Calculated properties

Cu2ZnSnSe2S2 (Fmm2) by r²SCAN + spin-orbit coupling -> VB spin splitting 7 meV, valence-band spin-splitting coefficient α 0.61 eV Å, conduction-band spin splitting Δ<sub>c</sub> 16 meV, conduction-band spin-splitting coefficient α 1.0 eV Å
Y<sub>8</sub>C<sub>3</sub>Te<sub>2</sub> (C2/m) by DFT-r2SCAN -> total spin moment (SOC included) 2.55 μB per formula unit
Y<sub>2</sub>MgS<sub>3</sub> (I4/mmm) by DFT-r2SCAN -> ω<sub>p</sub> 4.01 eV, Fermi-surface rms average of v<sub>F</sub> 7.01 ×10⁵ m/s, λ × ρ<sub>0</sub> 22.2 ×10⁻¹⁶ Ω m², lowest plasma frequency ω<sub>p</sub> 0.84 eV, max. plasma freq. 4.88 eV, ρ<sub>0λ</sub> along the best axis 15.1 ×10⁻¹⁶ Ω m²
C<sub>6</sub>H<sub>5</sub>O<sub>3</sub>N (P2<sub>1</sub>/m) by r²SCAN+rVV10 -> ΔE(VB1–VB2) 0.40 eV
CaAgBiSe3 (P21/m) by r²SCAN+rVV10 -> ΔH<sub>f</sub> -0.92 eV/atom
La<sub>2</sub>MnAlO<sub>6</sub> (P4/mmm) by r²SCAN+U -> bulk elastic modulus 199 GPa
Hf<sub>2</sub>Au<sub>2</sub>In (P4<sub>2</sub>/mnm) by DFT-r2SCAN -> V/N 19.9 A^3/atom
Mg8Sn2Si (C2/m) by DFT-r2SCAN -> Sn 5s projected DOS at the Fermi level (states/eV per Sn atom) 0.040, Sn 5p projected DOS at the Fermi level (states/eV per Sn atom) 0.30, Si 3p projected DOS at the Fermi level (states/eV per Si atom) 0.22
Y<sub>5</sub>O<sub>4</sub>(SeO<sub>3</sub>)<sub>2</sub>Br<sub>3</sub> (C2/m) by DFT-r2SCAN -> ΔH<sub>f</sub> -2.75 eV/atom
BaAg<sub>10</sub>Zn<sub>2</sub> (Fmmm) by DFT-r2SCAN -> average Bader charge of Ba 1.29 e, average Bader charge of Ag -0.17 e, average Bader charge of Zn 0.18 e
KLiRhF<sub>5</sub> (C2/c) by DFT-r2SCAN -> conduction-band effective mass 2.50 m₀
Na<sub>5</sub>P<sub>3</sub>O<sub>10</sub>·6H<sub>2</sub>O (P-1) by r²SCAN+rVV10 -> bulk/shear modulus ratio 2.60, longitudinal acoustic velocity 5.18 km/s, speed of sound (transverse waves) 2.61 km/s, mean acoustic wave velocity 2.93 km/s, Debye temperature 403 K, minimum lattice thermal conductivity 1.2 W/(m K)
HfFe4P2 (P42/mnm) by DFT-r2SCAN -> d<sub>NN</sub>(Fe–P) 2.28 angstrom, d<sub>NN</sub>(Hf–P) 2.76 angstrom
NaCuMgF<sub>6</sub> (P312) by DFT-r2SCAN -> ab-plane effective electron mass 34 m₀
PdPt2F9 (C2) by DFT-r2SCAN -> elastic tensor component C<sub>44</sub> 5.1 GPa, elastic tensor component C<sub>55</sub> 42.5 GPa, elastic tensor component C<sub>66</sub> 16.4 GPa, elastic tensor component C<sub>15</sub> 22.6 GPa, elastic tensor component C<sub>25</sub> -7.3 GPa, elastic tensor component C<sub>35</sub> 9.4 GPa
Co5Si (Cmmm) by DFT-r2SCAN -> average Bader charge of Co -0.05 e, average Bader charge of Si 0.27 e
TlBaMnBr<sub>5</sub> (C2/c) by r²SCAN+U+rVV10 -> V/N 38.4 A^3/atom
Ti<sub>2</sub>N<sub>2</sub>BrCl (Pmm2) by r²SCAN+rVV10 -> ΔE<sub>hull</sub> 2 meV/atom, atomization energy per atom 5.46 eV/atom, density ρ 3.80 g/cm^3
cesium uranium bromide Cs4UBr7 (C2/m) by r²SCAN+U -> magnetization 0.063 T
Cs<sub>2</sub>TlF<sub>5</sub> (C2/m) by DFT-r2SCAN -> average Bader charge of Cs 0.93 e, average Bader charge of Tl 1.90 e, average Bader charge of F -0.75 e
SrPt<sub>3</sub>Zn<sub>2</sub> (P6/mmm) by DFT-r2SCAN -> average Bader volume per Sr atom 17.9 Å3, average Bader volume per Pt atom 22.2 Å3, average Bader volume per Zn atom 12.2 Å3
LaAl<sub>2</sub>C<sub>2</sub> (P-3m1) by DFT-r2SCAN -> elastic shear modulus 116 GPa, Young's modulus of elasticity 274 GPa, Poisson's coefficient ν 0.18, density ρ 5.14 g/cm^3, bulk modulus B 141 GPa, Ranganathan–Ostoja-Starzewski anisotropy index 0.08
BaCuRu<sub>5</sub>O<sub>11</sub> (P6<sub>3</sub>mc) by DFT-r2SCAN -> ΔH<sub>f</sub> -1.34 eV/atom
Ba3Pd4Al7 (C2/m) by DFT-r2SCAN -> hyperbolic bandwidth 0.00 eV, mean interband ε″ (800–2500 nm) 37
Ca<sub>2</sub>Ni<sub>2</sub>P (C2/c) by DFT-r2SCAN -> electric field gradient V<sub>zz</sub> at Ca 3.90 ×10²¹ V/m², asymmetry parameter of the electric field gradient at Ca 0.79, modulus of the calcium nuclear quadrupole coupling e²Qq/h 3.84 MHz, frequency of the uppermost Ca NQR line 0.769 MHz, electric field gradient V<sub>zz</sub> at Ni 5.17 ×10²¹ V/m², asymmetry parameter of the electric field gradient at Ni 0.66
ScPO4 (Cmcm) by DFT-r2SCAN -> elastic tensor component C<sub>44</sub> 81.8 GPa, elastic tensor component C<sub>55</sub> 84.6 GPa, elastic tensor component C<sub>66</sub> 47.1 GPa
AsSCl (P2<sub>1</sub>/c) by r²SCAN + spin-orbit coupling -> VB spin splitting 0.00 meV, valence-band spin-splitting coefficient α 0.00 eV Å, conduction-band spin splitting Δ<sub>c</sub> 0.00 meV, conduction-band spin-splitting coefficient α 0.00 eV Å
Cu<sub>5</sub>MgCl<sub>12</sub> (C2/m) by r²SCAN+U+rVV10 -> d<sub>NN</sub>(Cu–Cl) 2.28 angstrom, d<sub>NN</sub>(Mg–Cl) 2.41 angstrom
SbAsS3 (Pnma) by r²SCAN+rVV10 shifted to the HSE06 gap -> long-wavelength refractive index 3.40, electronic contribution to the dielectric constant 11.6, refractive index at 589 nm 4.32, optical birefringence (λ → ∞) 0.616, Δn at 589 nm 1.168, energy at which direct absorption first reaches 1 per micrometre 2.05 eV
ScCo4In (F-43m) by DFT-r2SCAN -> ε<sub>2</sub>^inter(0.5 eV) 103, ε<sub>2</sub>^inter(0.75 eV) 61, ε<sub>2</sub>^inter(1 eV) 35, ε<sub>2</sub>^inter(1.25 eV) 23, ε<sub>2</sub>^inter(1.5 eV) 20, ε<sub>2</sub>^inter(2 eV) 23
MgFe<sub>3</sub>Rh<sub>4</sub> (R-3m) by DFT-r2SCAN -> site-projected magnetic moment of Mg -0.05 μ_B
Zr<sub>5</sub>Sb (C2/m) by DFT-r2SCAN -> average Bader charge of Zr 0.31 e, average Bader charge of Sb -1.55 e